Simulation summary

When the etch step *IrBr + *Br → IrBr2(g) (the Ir is an adatom, and takes Br from the terrace) on Ir(111) with a terrace Br density of 1.0 per nm² (1.02 nm² cell) is calculated with rev-vdW-DF2//r²SCAN+rVV10 (remark: not checked against measurements), the ΔE to the adsorbed final state, prior to desorption is 0.17 eV.
We ran DD-r²SCAN on lead at the gallium position in wurtzite gallium(III) nitride (P6<sub>3</sub>mc, #186) (net spin 1 μB at charge 0 and 0 μB at charge -1) and found that its configuration coordinate displacement ΔQ for the 0/-1 transition is 1.66 amu^½ Å and its maximum atomic displacement between charge states 0 and -1 is 0.23 Å.
We ran DFT (PBEsol) on oxygen incorporated interstitially at a Σ = 5 symmetric tilt boundary ((310) boundary plane, [001] rotation axis) in NiAl with the CsCl structure (1.29 solute atoms per nm²) (remark: not checked against measurements) and found that its segregation energy at the most favourable site relative to the corresponding bulk NiAl site, negative if bound is -1.88 eV.
We ran transition-state theory on rev-vdW-DF2//r²SCAN+rVV10 on tetrakis(dimethylamido)hafnium adsorbed on a full inhibitor layer of HCOOH (bound by HCOOH → CHO2* + ½ H2; 7.4 per nm²), less one molecule per cell, on pristine W(110) (1.48 nm² cell) (remark: not checked against measurements; a better pose may have been missed; with estimated vibrations) and found that its log10 of the rate constant for non-dissociative desorption in s⁻¹ at 150 °C is 11.6.
When a pair of neutral Cr and Ru atoms in vacuum (lowest electronic state found, spin-unrestricted) is calculated with scalar-relativistic r²SCAN, the N<sub>α</sub> − N<sub>β</sub> at R = 0.6 Å is 4, the N<sub>α</sub> − N<sub>β</sub> at R = 0.7 Å is 2, the N<sub>α</sub> − N<sub>β</sub> at R = 0.8 Å is 2, the N<sub>α</sub> − N<sub>β</sub> at R = 0.9 Å is 2, the N<sub>α</sub> − N<sub>β</sub> at R = 1 Å is 2 and the N<sub>α</sub> − N<sub>β</sub> at R = 1.1 Å is 2.
We ran LAK on r²SCAN geometries on an O atom (bonded to 1 Ga and 2 Zn; 1.91 Å from the defect) at interstitial H (charge -1; as a hydroxyl; nearest metals Ga at 2.5 Å, In at 2.7 Å, Ga at 2.8 Å, In at 3.0 Å and Zn at 3.1 Å) in amorphous In-Ga-Zn oxide (In:Ga:Zn = 1:1:2) (remark: such values missed their lab check; a learned potential made the glass; the structure isn't a minimum in HSE06; metals trap two of the electrons, and in HSE06 such forms are almost never as stable as charge +1; includes a lasting rearrangement of the glass) and found that its C_Q (e²qQ/h) of ¹⁷O is 2.61 MHz.
When MoOCl4 adsorbed on a full inhibitor layer of pyridine (bound by pyridine → C5H4N* + ½ H2; 4.5 per nm²) on clean (100)-oriented TiN surface (1.78 nm² cell) is calculated with r²SCAN+rVV10 (remark: not checked against measurements; the adsorbed precursor is ionized, so this holds only at about one per cell), the molecular adsorption energy (negative if bound) is -2.77 eV.
When substitutional germanium complexed with substitutional zinc in c-silicon (charge -1, spin 1/2, about Cs symmetry, nucleus: Si with 4 Si at 2.35 to 2.36 Å, 5.97 Å from the atom with the most spin) is calculated with HSE06 hybrid DFT (remark: sensitive to the k-mesh), the local spin population from Voronoi analysis is 0.024 electrons, the site-projected net spin of s character (PAW sphere) is 0.001 electrons, the p-projected spin magnetization within the atom's PAW sphere is 0.010 electrons and the N<sub>d</sub>↑ − N<sub>d</sub>↓ in the atom's PAW sphere is 0.001 electrons.
We ran HSE06 hybrid DFT on interstitial C in β-Si3N4 (P63/m) (charge 0, spin 1, about Cs symmetry, nucleus: Si with 4 N at 1.73 to 1.74 Å, 5.25 Å from the atom with the most spin) (remark: the isotropic part lacks core polarization) and found that its ²⁹Si HFC A<sub>xx</sub> (principal value of smallest magnitude) is -3.73 MHz, its intermediate-magnitude principal value of the ²⁹Si hyperfine tensor is -3.86 MHz and its largest-magnitude principal value of the ²⁹Si hyperfine tensor is -4.76 MHz.
We ran r²SCAN+rVV10 on the removal of one surface atom as AlCl3(g) on hydroxylated α-Al<sub>2</sub>O<sub>3</sub>(0001) (15.3 nm⁻² bridging OH) with 10.2 nm⁻² of the OH exchanged for Cl (1.37 nm² cell) (remark: not checked against measurements; a rebuilt layer, which a real surface needn't reach; an upper bound) and found that its energy required for removal at the least strongly held site found, any ligands being taken from the surface is 1.40 eV.
We ran r²SCAN ΔSCF on r²SCAN+rVV10 geometries on a C atom (in C4H11OSi; bonded to 2 H, O and C) of the adsorbed product of the step O-H* + SiMe3(OEt) → O-SiMe2(OEt)* + CH4 on OH-terminated amorphous SiO<sub>2</sub> (4.1 OH nm⁻²) (coverage 0.69 per nm²) (remark: its lab check passed, but had no case like this; one small patch, and a learned potential made the glass; the surface is metastable, as it has a lower form; the product may have lower forms) and found that its C 1s core-electron binding energy (CEBE) from the adsorbate-free substrate's vacuum level on a scale anchored to one measured line is 292.06 eV.
When the etch step *In + *OH + HCl(g) → *In-Cl + H2O(g) (HCl turning OH into H2O, with its Cl going to In; once the site has reacted with 1 HCl) on clean amorphous InGaZnO<sub>4</sub> surface (1.16 nm² cell) is calculated with rev-vdW-DF2//r²SCAN+rVV10 (remark: not checked against measurements; one patch of a glass that a learned potential made; the reference surface relaxed to a lower form), the energy of adsorption before the reaction step (negative if bound) is -0.59 eV.
When O-site vacancy in amorphous quaternary In–Ga–Zn–O, In:Ga:Zn = 3:1:2 (168-atom sample no. 6) is calculated with HSE06 (relaxed in HSE06) + transition-state theory with r²SCAN prefactors (remark: a learned potential made the glass; not checked against measurements; corrected for the glass's own relaxation; a lower path may be missing), the activation energy of diffusion for the defect in the +2 charge state, 100–400 °C is 1.46 eV and the log10 D<sub>0</sub> (cm²/s), q = +2, 100–400 °C is -0.9.
We ran DLPNO-CCSD(T)/CBS//B3LYP-D4 plus ωB97M-V/SMD solvation on the aqueous cleavage of the Si-O bond of Si(OH)F2-OSiH3 (a cluster model of SiO2) by HF2⁻ (no further explicit waters, etchant at 1 mol/L, associative path) (remark: this method missed its lab check; the change with temperature is unreliable; with so few waters the separated reactants lie too high, so the etchant seems too reactive) and found that its log10 of the pseudo-first-order Eyring rate constant per bond in s⁻¹ at 80 °C and 1 mol/L etchant is 5.4.
We ran DFT (PBEsol) on hexagonal In<sub>2</sub>Bi (P6<sub>3</sub>/mmc, #194) (r2SCAN structure) (remark: without dispersion, so weakly bound layers or chains may lie too far apart) and found that its (ρ₀λ)_a, constant mean free path is 13.2 ×10⁻¹⁶ Ω m², its ρλ along the c axis at constant λ is 12.7 ×10⁻¹⁶ Ω m² and its ρ·λ (constant-MFP model, with ρ taken as 3/Tr σ) is 13.0 ×10⁻¹⁶ Ω m².
When the reaction Zr(MeCp)* → Zr* + (MeCp)* on Si-terminated ZrSi2(021) (axes c < a < b) is calculated with rev-vdW-DF2 (remark: this method puts whole depositions too far uphill), the surface reaction energy ΔE, each adsorbate in its own cell is 1.82 eV.
When the gas-phase dissociative ionization e⁻ + ZrMe3 → ZrMe2 + CH3⁺ + 2 e⁻ is calculated with PBE0-D3(BJ)//ωB97X-D3(BJ) (remark: not checked against measurements; a ground state's spin is unsure), the thermochemical threshold at 0 K is 13.09 eV.
We ran rev-vdW-DF2 on AsH3 adsorbed on bare Mo(110) (coverage 0.89 per nm², reacted: split into As (on Mo) and 3 × H (on Mo), 3 As-H bonds opened) (remark: the same calculation in r2SCAN+rVV10 missed its lab check; other products may be lower) and found that its reactive adsorption energy relative to the gas-phase molecule (negative = exothermic) is -4.91 eV.
We ran CCSD(T)//PBE0-D3(BJ) on the gas-phase reaction AgCl(NH3) → AgCl + NH3 (remark: not checked against measurements) and found that its BDE_298 is 128.9 kJ mol⁻¹.
We ran ωB97M-V//PBE0-D3(BJ) on the gas-phase reaction SbMe3 + NH3 → SbMe2(NH2) + CH4 (remark: not checked against measurements) and found that its reaction enthalpy at 298 K is -16.9 kJ mol⁻¹, its Gibbs free energy change of the reaction at 298 K and 1 bar is -18 kJ mol⁻¹, its Gibbs free energy change of the reaction at 500 K and 1 bar is -20 kJ mol⁻¹ and its Gibbs free energy change of the reaction at 700 K and 1 bar is -21 kJ mol⁻¹.
When tetragonal Lu<sub>2</sub>Ni<sub>2</sub>In (P4/mbm, #127) (r2SCAN structure) is calculated with LAK, the mean Fermi velocity v<sub>F</sub> is 4.70 ×10⁵ m/s.
We ran transition-state theory on optB88-vdW//r²SCAN+rVV10 on the reaction [C6H6N]* + HfCp2Cl2 → Cl* + [C6H6N]Hf(C5H5)2Cl (HfCp2Cl2 = dichlorobis(cyclopentadienyl)hafnium) at a full inhibitor layer of aniline (bound by aniline → C6H6N* + ½ H2; 5.4 per nm²), less one molecule per cell, on pristine Cu(111) (1.48 nm² cell, gas at 10 Pa) (remark: not checked against measurements; a surface atom is drawn up, over an unknown barrier; with estimated vibrations) and found that its k<sub>B</sub> T² d ln k<sub>des</sub>/dT for the gaseous product at 250 °C is 1.63 eV and its common logarithm of k<sub>des</sub> in s⁻¹ for the volatile product at 250 °C is 3.0.
We ran RPBE//rev-vdW-DF2 on the reaction SiHI* → SiI* + H* on Ni/Si-terminated NiSi(111) (remark: not checked against measurements) and found that its surface reaction energy ΔE, each adsorbate in its own cell is -0.85 eV.
When the gas-phase ion-pair formation e⁻ + GeCl2(OiPr) → GeCl2⁻ + OiPr⁺ (rearranged) + e⁻ is calculated with r²SCAN-D4//ωB97X-D3(BJ) (remark: not checked against measurements), the thermochemical threshold at 0 K is 5.97 eV.